DFT results

According to r2SCAN+rVV10, the etch step (*Si)2(*SiH)Si• + CH3Cl(g) → (*Si)2(*SiH)SiCl + CH3(g) (the dangling bond taking Cl from CH3Cl) on silicon (100) surface in the 2×1 reconstruction with one hydrogen atom at each end of every dimer (cell area 1.18 nm²) (remark: its k-points omit Γ, so the gap may be too wide) has a slab HOMO energy vs. vacuum before the reaction step of -5.10 eV, a slab LUMO energy vs. vacuum before the reaction step of -3.97 eV and an E_HOMO of the reacted slab (E_vac = 0, any gas product removed) of -5.46 eV.
According to r2SCAN+rVV10, the etch step (*O)3Si(CH3) + HF(g) + H2O(g) → (*O)3SiF + CH4(g) + H2O(g) (HF replacing CH3, with H2O as the proton's relay) on OH-terminated SiO2(101) (α-cristobalite, single silanols, 4.9 OH nm⁻²) (cell area 1.63 nm²) (remark: other bonds change too) has an E_HOMO of the reacted slab (E_vac = 0, any gas product removed) of -8.18 eV, a vacuum-aligned lowest unoccupied level of the product slab, free of gaseous products of -1.57 eV and a shift in the out-of-plane dipole per cell relative to the pre-step surface (positive toward vacuum, after reaction and loss of any volatile product) of -0.23 e Å.